When PtAg3 (Pm-3m) is calculated with DFT (r2SCAN) (remark: doubtful: two programs disagree under PBEsol), the refractive index at 193 nm is 1.143.